Calculated properties

| compound | space group | case | functional | remark | result |
|---|---|---|---|---|---|
| Zr-for-Al substitution at the (101)[010] symmetric tilt grain boundary in the θ phase CuAl₂ | - | 0.92 nm² per solute atom | r2SCAN meta-GGA | not checked against measurements; a lower structure of the clean boundary exists | solute segregation energy to the energetically preferred site from a substitutional site in bulk CuAl₂ (negative if bound) -0.22 eV |
| amorphous HfO2 on amorphous InGaZn4O7 | - | Hf atom (bonded to 5 O at 1.99 to 2.16 Å; 2.4 Å from the defect's centre; 0.4 Å into the amorphous HfO2 from the interface) at an O vacancy (charge +2; 0.6 Å into the amorphous InGaZn4O7 from the interface) in a stack | HSE06 ΔSCF | atoms' shifts narrowly missed their lab check; one small model of the interface; includes a wider rearrangement of the stack; the frozen core made Hf's shifts 21% too large in test molecules | change in the same atom's Hf 4f binding energy on introducing the defect 0.44 eV |
| Co diffusion along the Σ5 (210)[001] symmetric tilt grain boundary in fcc Cu | - | - | r2SCAN meta-GGA | this method missed its lab check | energy of Co in the substitutional position above its ground-state configuration there 0.00 eV; energy of substitutional Co paired with an Cu-site vacancy, relative to the lowest-energy Co state there 0.42 eV; energy difference between the Co interstitial or interstitialcy and the most stable state of Co there 0.26 eV |
| MgZnO2 (Pmc21) with Ga on 12.5% of the Zn sites (2.6×10²¹ cm⁻³) | - | ordered alloy, periodic array of neutral dopants, at the undoped r2SCAN lattice, no spin-orbit coupling | HSE06 on r2SCAN geometries | this method missed its lab check | calculated Δ(EC − EV) on doping for the host-like band edges -0.334 eV |
| gaseous HfCp2H2 | - | name: bis(cyclopentadienyl)dihydridohafnium | G0W0@ωB97X-D3(BJ)//ωB97X-D3(BJ) | not checked against measurements | vertical ionization energy from occupied level 13 (counted from the HOMO, degenerate levels as one) 22.7 eV; vertical ionization energy from occupied level 14 (counted from the HOMO, degenerate levels as one) 27.2 eV; vertical ionization energy from occupied level 15 (counted from the HOMO, degenerate levels as one) 39.3 eV |
| otherwise H-terminated Ge(110) | - | reaction I* + H* → HI(g) (recombinative desorption) at two bonded surface atoms (Ge-I and Sn-H), 1.36 nm² simulation cell | r2SCAN+rVV10 | - | ZPE correction to Ea -0.06 eV; change in the reaction energy on including ZPE, with the products fully separated -0.06 eV |
| monoclinic hafnium oxide | - | lead-for-hafnium substitution, charge +1, spin 1/2, about C1 symmetry, nucleus: Hf with 7 O at 2.04 to 2.21 Å, 2.14 Å from the atom with the most spin | PBEsol on HSE06 geometries | - | Voronoi spin population of the atom -0.009 electrons |
| cyclo[C(CH₃)(SiI)CHCHCHCH](ads) → cyclo[C(CH₃)(Si)CHCHCHCH](ads) + I(ads) on Si-terminated HfSi(210) (axis convention b < c < a) | - | - | r2SCAN+rVV10//rev-vdW-DF2 | not checked against measurements | ΔEr (each adsorbed species calculated separately) 0.20 eV |
| amorphous ternary oxide containing indium and zinc in a mole ratio of 1 to 1 | - | Zn atom (bonded to 5 O and 1 H; to 4 O without the defect; 1.99 Å from the defect) at interstitial H (charge -1; as H on metal; nearest metals In at 1.9 Å, Zn at 2.0 Å, In at 2.2 Å, In at 3.0 Å and In at 3.4 Å) | HSE06 on r2SCAN geometries | such values missed their lab check; a learned potential made the glass; usually not the lowest form at this charge; includes a lasting rearrangement of the glass | ⁶⁷Zn NMR quadrupolar coupling parameter C_Q -20.0 MHz |
| AlN(0001) with a 3:4 ratio of adsorbed F to top-layer Al | - | surface Al atom (bonded to 3 N, and to F of the adsorbate; 4.4 Å below the adsorbate-free surface's top heavy atom) beside reacted CF2 (split into C (on Al and N) and 2 × F (on Al)), adsorbate coverage of 1.00 per nm² | r2SCAN+rVV10 | the slab has an unscreened polarization field; other products may be lower | d(Al–N) 1.85 Å; length of the Al-F bond to the adsorbed species 1.81 Å |
| (110) surface of GaAs capped with one OH on each top-layer Ga and one H on each top-layer As | - | etch step *Ga + *AsH + HF(g) + NH3(g) → *Ga-F + *AsH-H + NH3(g) (HF splitting its H-F bond over Ga and AsH, with NH3 as the proton's relay), in-plane supercell area: 1.35 nm2 | RPBE//r2SCAN+rVV10 | not checked against measurements; an adsorbed atom ends beneath the surface; the surface is metastable, as it has a lower form | energy of the separated products relative to the separated reactants, at the most favourable site found 0.24 eV |
| surface reaction between Zn(C₂H₅)₂* and WO₂Cl₂* giving Zn(C₂H₅)₂Cl* and WO₂Cl* on tungsten (110) | - | - | rev-vdW-DF2 | this method missed its lab check; a pose with a barely broken bond is lower; the path's real top is probably higher; only an estimate, as no saddle converged | activation energy relative to the separately adsorbed reactants 1.61 eV |
| zinc blende Al0.67Sc0.33N with Ca on 8.33% of the cation sites and Si on 8.33% of the cation sites | - | stress-free, one quasi-random Al24Sc16Si4Ca4N48 cell | r2SCAN+rVV10 | not checked against measurements | lattice parameter a 4.580 Å |
| amorphous indium gallium zinc oxide with an atomic ratio of In:Ga:Zn = 1:3:6 | - | Ga atom (bonded to 4 O; 2.75 Å from the defect) at interstitial H (charge +1; as a hydroxyl; nearest metals Ga at 2.4 Å, Zn at 2.6 Å, Zn at 2.6 Å, Ga at 2.8 Å and Zn at 3.1 Å) | r2SCAN meta-GGA | not checked against measurements; a learned potential made the glass; without the cell's charged background, about 0.2 eV higher per unit of positive charge; with the core hole its sign may differ | Ga 1s binding energy shift without final-state effects, relative to the Ga average in the defect-free film 0.27 eV; ΔEB(Ga 1s, initial state) with respect to the same site in the defect-free cell 0.08 eV |
| a-HfOF₂ | - | ligand transfer F* + Si(CH3)4 → CH3* + SiF(CH3)3, which hands CH3 to a top Hf atom (originally bonded to 6 F), in-plane supercell area: 1.39 nm2 | HSE06-D3(BJ)//r2SCAN+rVV10 | r2SCAN+rVV10 missed its lab check on barriers; a higher saddle may lie on the way; one site of one small amorphous model; the barrier may be largely the molecule's release from another site | E(TS) − E(adsorbed state) 2.12 eV; apparent activation barrier relative to the separated reactants 1.26 eV; reverse reaction barrier with the products still adsorbed 1.31 eV; effective activation energy Ea,eff (largest uphill climb from any state to a later one, desorption included) 2.12 eV |
| OH-covered a-Ta₂O₅ with 4.7 OH nm⁻² | - | reaction O-H* + AlCl3 → O-AlCl2* + HCl (first ligand exchange), 1.27 nm² simulation cell | r2SCAN+rVV10 | one patch of a glass that a learned potential made | ZPE contribution to the saddle-point energy relative to the separated reactants 0.03 eV; zero-point vibrational contribution to the energy of reaction, from isolated reactants to isolated products -0.08 eV |
| amorphous ternary oxide containing gallium and zinc in a mole ratio of 2 to 1 | - | O atom (neighbours Ga at 1.86 Å (which has 4 O), Zn at 1.91 Å (4 O), Zn at 1.91 Å (4 O); 2.39 Å from the defect) at an O vacancy holding one H (charge +1; as H on metal; the missing O was bonded to 2 Ga and 2 Zn; nearest metals Zn at 1.9 Å, Ga at 1.9 Å, Zn at 2.4 Å, Ga at 2.4 Å and Zn at 3.4 Å) | HSE06 ΔSCF on r2SCAN geometries | not checked against measurements; a learned potential made the glass; without the cell's charged background, about 0.2 eV higher per unit of positive charge | XPS chemical shift ΔEb of the O 1s level relative to its mean in the defect-free film -0.36 eV |
| amorphous indium gallium zinc oxide with an atomic ratio of In:Ga:Zn = 5:1:6 | - | In atom (neighbours O at 2.00, 2.06, 2.08 and 2.09 Å; nearest metal Zn at 3.03 Å; 2.82 Å from the defect) at an O vacancy with one H 3.5 Å away (charge 0; as H on metal; the missing O was bonded to 3 In; the metals nearest to the vacant site are In at 2.0 Å, In at 2.3 Å, In at 2.5 Å, In at 2.8 Å and Zn at 3.4 Å) | r2SCAN meta-GGA | not checked against measurements; a learned potential made the glass; it may ionize in a larger cell; this method's Ga and In couplings were 30 to 70% too small in two measured radicals; the isotropic part lacks core polarization; this form is never the stable one in HSE06 | a_iso(¹¹⁵In) 54.5 MHz; weakest principal hyperfine coupling to the indium-115 nucleus 50.6 MHz; intermediate-magnitude principal value of the ¹¹⁵In hyperfine tensor 51.7 MHz; principal hyperfine parameter Aii of ¹¹⁵In (largest in magnitude) 61.2 MHz |
| silicon-rich amorphous SiN:H containing 13 at.% hydrogen (modeled as Si₅₂N₅₆H₁₆) | - | reaction Si-H + HCl → Si-Cl + H2 of one molecule with one Si-H bond, at one 1.49 Å bond picked as typical, with the attacked Si bonded to 1 H, 1 N and 2 Si, and the leaving H to 1 Si, at the transition state | r2SCAN+rVV10 | the glass is a bond-switching model | partial-Hessian imaginary frequency (remaining host atoms fixed) 269 cm-1; Si–H distance (attacked atom to leaving atom) 1.81 Å; internuclear distance r between the attacked silicon and the chlorine of the attacking molecule 2.87 Å; distance between the attacking molecule's chlorine and the transferring hydrogen 2.07 Å; distance between the leaving H and the transferred H 0.81 Å |
| N₂_ad → 2 N_ad on Rh(100) | - | - | rev-vdW-DF2 | not checked against measurements | ΔEr (each adsorbed species calculated separately) -0.43 eV |
| the reaction HCOOH* + F* → HCOO* + HF* on Ir(100) | - | - | harmonic transition-state theory on optB88-vdW//rev-vdW-DF2 | the same calculation in rev-vdW-DF2 missed its lab check on barriers; a lower minimum lies just before the saddle | log10(kf/s⁻¹) at 200 °C, per site at unit coverages 12.4; log10(kf/s⁻¹) at 300 °C, per site at unit coverages 12.1; log10(kf/s⁻¹) at 400 °C, per site at unit coverages 11.9 |
| GaAl₃P₄ | P4̄3m | manganese-for-aluminum substitution, atomically ordered alloy, growth limit most favourable to defect formation, manganese and aluminum chemical potentials of -0.71 and -0.98 eV, respectively, measured from the elements | r2SCAN with HSE06 band edges | the defect may not keep this charge in a larger cell; not checked against measurements | formation energy at the VBM for charge state -2 5.15 eV |
| InAlP2 | P-4m2 | B on P's site | HSE06 hybrid DFT | - | acceptor ionization energy (0/−) 0.50 eV; trap depth Ec − Et (0/−) 1.77 eV; trap level Et − Ev (−/2−) 1.01 eV; trap depth Ec − Et (−/2−) 1.26 eV |
| otherwise clean (112̄0)-oriented InN surface | - | reaction C2H5* + H* → C2H6(g) (recombinative desorption) at two bonded surface atoms (In-C2H5 and N-H), 1.40 nm² simulation cell | rev-vdW-DF2//r2SCAN+rVV10 | not checked against measurements | net reaction energy to the desorbed, separated products 0.91 eV; ΔE_rxn (adsorbed products, before desorption) 0.66 eV; energy needed to release the adsorbed product into the gas phase 0.25 eV |
| monolayer GaInSe₂Te in the α-In₂Se₃ structure (bottom to top: Se-Ga-Te-In-Se) | - | relaxed from a polar starting structure with the fourfold-coordinated metal at the bottom and the sixfold-coordinated one on top | r2SCAN meta-GGA | not checked against measurements; another form is lower than the polar one | cell parameter a 4.020 Å |
| α-cristobalite SiO₂(101) terminated by 4.9 non-geminal single silanol groups per nm² | - | reaction O-GaCl2* + H → O-GaCl* + HCl (ligand's removal by a hydrogen atom; following O-H* + GaCl3 → O-GaCl2* + HCl; the grafted Ga is bonded to one O and one OH of the surface), 1.63 nm² simulation cell | r2SCAN+rVV10 | not checked against measurements | adsorption energy before reaction (negative if bound) -0.10 eV; reaction energy from separated reactants to separated products -0.01 eV; E(adsorbed products) − E(separated reactants), before desorption -0.41 eV; energy needed to release the adsorbed product into the gas phase 0.40 eV |
| one adsorbed S atom on an Mg(0001) substrate | - | - | r2SCAN+rVV10 | - | minimum adatom–Mg distance at the TS of the lowest-barrier hop 2.38 Å; adatom z coordinate at the saddle point of the easiest hop, with the clean surface's topmost atom at z = 0 1.42 Å; absolute value of the Hirshfeld-projected spin moment on the adatom, easiest-hop TS 0.00 μB |
| HI* dissociation into H* and I* on C₂H₅-covered Ru(0001) (C₂H₅ coverage 5.9 nm⁻²) | - | periodic surface cell of 1.02 square nanometres | RPBE//rev-vdW-DF2 | the barrier may be too low, as DFT didn't follow the whole path | barrier height from the adsorbed reactant to the transition state 0.55 eV; reverse barrier referenced to the products adsorbed separately 2.07 eV; TS energy vs. gas-phase reactant 0.64 eV |
| NiSi2 | Fm-3m | randomly placed Co atoms on Ni sites, 2.9 per 100 lattice sites, or 9% of the Ni sites | GGA-PBEsol | - | typical dNN(Co–Co) 3.81 Å; typical nearest-neighbor distance from Co to Ni 3.80 Å; typical nearest-neighbor distance from Co to Si 2.30 Å; typical dNN(Ni–Ni) 3.80 Å; typical nearest-neighbor distance from Ni to Si 2.32 Å; typical dNN(Si–Si) 2.69 Å |
| an intermediate of the gas-phase ligand exchange Ti(N(CH3)2)2Cl2 + SiH2Cl2 → Ti(N(CH3)2)Cl3 + SiH2ClN(CH3)2 | - | singlet, with both the old and the new bonds | ωB97X-D3(BJ) | - | Si–N distance (bond formed in the reaction) 2.00 Å; Mayer bond index of the Si-N bond that the reaction creates 0.59 |
| indium phosphide | F4̄3m | Fe solute atom at an In lattice site, coherent TB on (111),, rotational twin, 0 charge state, energy at its bulk site set to zero | HSE06 on r2SCAN geometries (VASP) | not checked against measurements | relative energy of the site in a hexagonally stacked layer 1.3 Å from the fault centre towards the anion-terminated face -0.006 eV; E_site at d = 2.1 Å from the fault center (cation-face side, cubic layer) 0.000 eV |
| 2H-tungsten diselenide | - | complex formed by the selenium vacancy and a chlorine-for-selenium substitution, 2H polytype, at the measured lattice, charge -1, Cs symmetry, atom: the defect's Cl, with 3 W as neighbours | RPBE | - | Einstein frequency along the stiffest axis (all other atoms fixed) 274 cm-1 |